Calculated properties

## AlP (aluminum phosphide) in P42/mnm, biaxially strained by +1% in the (100) plane
r2SCAN results
c: 3.932 Å
crystal density: 2.226 g/cm^3
average distance from each atom to its closest neighbor: 2.364 Å
shortest bond length from Al to its first coordination sphere: 2.364 Å
longest Al–neighbour distance in the first coordination sphere: 2.395 Å
relative change in the (100) interplanar spacing: -1.082 %
lab value: unstrained AlP (zincblende, F-43m): density 2.424 g/cm³ (calculated from crystal structure)

## RbBrF6 (rubidium hexafluorobromate) in R-3m, biaxially strained by -1.5% in the (10-10) plane
HSE06 results
c: 7.690 Å
crystal density: 3.352 g/cm^3
average distance from each atom to its closest neighbor: 2.005 Å
shortest bond length from F to its first coordination sphere: 1.859 Å
longest F–neighbour distance in the first coordination sphere: 1.860 Å
relative change in the (10-10) interplanar spacing: 1.397 %

## AuAs in Imma
PBEsol results
remark: doubtful
c: 4.220 Å

## 3R-indium monoselenide, -2% uniaxial deformation along [1-100]
HSE06+D3 results
c: 25.84 Å
crystal density: 5.398 g/cm^3
average distance from each atom to its closest neighbor: 2.626 Å
shortest bond length from Se to its first coordination sphere: 2.626 Å
longest Se–neighbour distance in the first coordination sphere: 2.637 Å
strain averaged over the two transverse directions: 0.454 %
lab value: unstrained InSe (rhombohedral, R3m): density 5.53 g/cm³; unstrained InSe (γ-3R, R3m): a = 4, c = 24.946 Å (single crystal)